DFT results

compound, system, method, remark, short lattice constant of the pseudocubic cell [Å], intermediate pseudo-cubic cell parameter [Å], longest pseudocubic lattice parameter [Å]
t-HfO2:Sc (P42/nmc) with 6.25% Sc on the cation sublattice and 1.56% charge-compensating V_O on the O sublattice, "clamped to the polar phase's (111) plane at +3% biaxial strain, in its own lowest orientation, one quasi-random Hf30Sc2O63 cell", r2SCAN+rVV10, "not checked against measurements; the tetragonal cell is distorted, and is tetragonal only on average", 5.095, 5.099, 5.222
polar orthorhombic ZrO2 (space group 29) with cation-site Sr at 3.12% and compensating O vacancies on 1.56% of the O sublattice, "clamped to the polar phase's (111) plane at -1% biaxial strain, in its own lowest orientation, one quasi-random Zr31SrO63 cell", r2SCAN, not checked against measurements, 5.059, 5.104, 5.273
"cerium-doped ZrO2, antipolar orthorhombic phase (Pbca), dopant concentration 9.38% of cation sites", "stress-free, one quasi-random Zr29Ce3O64 cell", r2SCAN, -, 5.089, 5.140, 5.294
t-phase Hf0.5Zr0.5O2 (space group P42/nmc), "clamped to the polar phase's (011) plane at -3% biaxial strain, in its own lowest orientation, one quasi-random Hf16Zr16O64 cell", LDA, "not checked against measurements; the tetragonal cell is distorted, and is tetragonal only on average", 5.042, 5.093, 5.322
"titanium-doped HfO2, antipolar orthorhombic phase (Pbca), dopant concentration 6.25% of cation sites", "clamped to the polar phase's (001) plane at +3% biaxial strain, in its own lowest orientation, one quasi-random Hf30Ti2O64 cell", LDA, not checked against measurements, 4.810, 5.107, 5.325
t-Hf0.5Zr0.5O2:Gd (P42/nmc) with 12.5% Gd on the cation sublattice and 3.12% charge-compensating V_O on the O sublattice, "clamped to the polar phase's (001) plane at -2% biaxial strain, in its own lowest orientation, one quasi-random Hf14Zr14Gd4O62 cell", PBEsol, "not checked against measurements; the tetragonal cell is distorted, and is tetragonal only on average; nearer to cubic than to tetragonal", 4.979, 5.152, 5.184
antipolar orthorhombic (Pbca) HfO2 with Ca on 3.12% of the cation sites and compensating vacancies on 1.56% of the O sites, "clamped to the polar phase's (001) plane at +1% biaxial strain, in its own lowest orientation, one quasi-random Hf31CaO63 cell", r2SCAN, not checked against measurements, 4.984, 5.084, 5.303
"antipolar orthorhombic (Pbca) HfO2 with Al on 12.5% of the cation sites, Ti on 6.25% of the cation sites and compensating vacancies on 3.12% of the O sites", "stress-free, one quasi-random Hf26Al4Ti2O62 cell", LDA, not checked against measurements, 4.900, 4.956, 5.108